First-principles data

[r2SCAN] CaPd2Ga2 (105) (I4/mmm, no. 139): surface energy = 1.05 J/m2
[r2SCAN+rVV10] CuAl2PN4 (I-4), (112) surface (remark: may be polar): surface energy = 2.83 J/m2